Calculated properties

formula	space group	system	functional	remark	result
a-Hf₂Si₂O₅N₂	-	reaction Si-O + H2 → Si-H + H-O of one molecule with one Si-O bond, at one 1.61 Å bond picked for a low transition state, with the attacked Si bonded to 3 O and 1 N, and the leaving O to 1 Si and 1 Hf at an angle of 97° to the bond	transition-state theory on r2SCAN+rVV10	not checked against measurements; a learned potential made the glass; other bonds change too; includes the molecule's move from another atom, where it may react more easily; the attacked bond doesn't fully break; a higher saddle may lie on the way; no tunnelling or back reaction	log10 of the prefactor in s⁻¹ (including the zero-point term, 25 °C) 14.2; log10 of the prefactor in s⁻¹ (including the zero-point term, 400 °C) 13.7; log10 of the prefactor in s⁻¹ (including the zero-point term, 900 °C) 13.5
amorphous In-Ga-Zn-O (In:Ga:Zn = 10:1:1)	-	O atom (bonded to 4 In; 3.44 Å from the defect) at an O vacancy holding two H (charge +2; as one H on metal and a hydroxyl; the missing O was bonded to 3 In and 1 Ga; nearest metals Ga at 1.8 Å, In at 2.2 Å, In at 2.5 Å, In at 2.8 Å and In at 3.6 Å)	r2SCAN	not checked against measurements; a learned potential made the glass; includes a lasting rearrangement of the glass; without the cell's charged background, about 0.2 eV higher per unit of positive charge; with the core hole its sign may differ	initial-state O 1s binding-energy shift (relative to its element's mean in the defect-free film) -0.08 eV; initial-state O 1s binding-energy shift (relative to the same atom without the defect) 0.13 eV
surface reaction Co(CH₂CHCH₂)(CO)₃* + O* ⟶ Co(CO)₃* + CH₂CHCH₂O* on the Co(0001) slab	-	-	RPBE//rev-vdW-DF2	this method puts whole depositions too far uphill; a ligand is bound by another atom than usual	reaction energy (each species adsorbed separately) 0.27 eV
monolayer α-In₂Se₃-type In₂Se₂Te whose planes run Se, In, Te, In, Se from the bottom	-	relaxed from a polar start, fourfold metal below and sixfold above	PBEsol	not checked against measurements; rough, as the gap is nearly or fully closed; another form is lower than the polar one	thickness between its outer atomic planes 7.08 Å; height of the middle anion above the metals' mean 0.430 Å; out-of-plane 2D polarization (positive upward) -8.82 pC/m; electrostatic potential step (vacuum above minus below) -0.996 V
ordered Mg₀.₂₅Zn₀.₇₅Se	P4̄3m	boron-for-selenium substitution, an ordered alloy	r2SCAN	a lower state may be missing; the spin is unsure	unpaired electrons (charge +4) 1
α-cristobalite SiO₂(101) with 2.4 trimethylsilyl-capped oxygen atoms and 2.4 OH groups per nm²	-	band of the rock of CH3 bonded to Si (mixed with the antisymmetric Si-C stretch of CH3 bonded to Si; the 3rd highest in wavenumber of 3 such; one mode per cell) at the reacting site after the step O-H* + HfCl4 → O-HfCl3* + HCl, 1.6 nm² cell	PBEsol	such values missed their lab check in r2SCAN+rVV10; one of several forms of this termination; the product may have lower forms	harmonic wavenumber 688 cm-1
Zn atom inserted into amorphous Ti₄₂Si₈N₅₀	-	relaxed from the largest voids, mean over sites	r2SCAN	not checked against measurements; a learned potential made the glass; the glass settled further at some sites	solution energy (against bulk Zn) 0.60 eV
Al₃Ru₂	I4/mmm	palladium diffusing by the vacancy mechanism, on Ru's site, paired with a vacancy of Ru	RPBE on r2SCAN geometries	not checked against measurements; an upper bound; activation energies built on it missed their lab check	migration barrier (within the (001) plane) 3.08 eV; upper bound on the migration barrier (in all three dimensions) 6.22 eV; top of the highest hop in which the guest moves (above the lowest guest-vacancy pair) 2.33 eV
breaking of the Si-O bond in a cluster model of SiO₂, SiF₃-OSiH₃, on reaction with F⁻ in the aqueous phase	-	6 further explicit waters, etchant at 1 mol/L, associative path	LC-ωPBE-D3(BJ)/SMD//B3LYP-D4	this method missed its lab check	Gibbs energy of the first intermediate relative to the separated reactants (adduct, 25 °C) -32.5 kJ/mol; Gibbs energy of the second transition state relative to the separated reactants (Si-O forms, 25 °C) -13.1 kJ/mol; Gibbs energy of the second intermediate relative to the separated reactants (adduct, 25 °C) -37.8 kJ/mol; Gibbs energy of the third intermediate relative to the separated reactants (adduct, 25 °C) -19.5 kJ/mol; Gibbs energy of the fourth intermediate relative to the separated reactants (adduct, 25 °C) -19.9 kJ/mol; Gibbs energy of the fifth transition state relative to the separated reactants (Si-O breaks, 25 °C) -3.1 kJ/mol
elemental silicon (Si)	-	substitutional platinum atom neighboring a substitutional bismuth atom, charge 0, spin 1/2, about Cs symmetry	r2SCAN on HSE06 geometries	the ground state is unsure	net spin on all the Bi atoms 0.13 electrons; net spin on all the Pt atoms 0.23 electrons; net spin on all the Si atoms 0.64 electrons
cadmium(II) telluride (CdTe)	-	interstitial magnesium atom, in the growth that favours it most, with chemical potentials relative to the elements of -1.02 eV for Mg	r2SCAN+rVV10 with HSE06 band edges + a hydrogenic model with r2SCAN's band mass	a lower state may be missing; not checked against measurements	formation energy with Fermi level at valence band top (charge +1) 0.68 eV; formation energy with Fermi level at valence band top (charge 0) 2.24 eV
amorphous indium-zinc oxide (1:3 In:Zn)	-	O atom (neighbours Zn at 1.88 Å (which has 3 O), Zn at 1.92 Å (4 O), Zn at 1.98 Å (4 O); 3.53 Å from the defect) at an O vacancy holding one H (charge 0; as H on metal; the missing O was bonded to 1 In and 3 Zn; nearest metals Zn at 1.6 Å, In at 2.1 Å, Zn at 2.1 Å, Zn at 2.1 Å and Zn at 3.1 Å)	LAK on r2SCAN geometries	a learned potential made the glass; it may ionize in a larger cell; this form is never the stable one in HSE06	net s spin on the atom (in its PAW sphere) 0.004 electrons; net p spin on the atom (in its PAW sphere) 0.048 electrons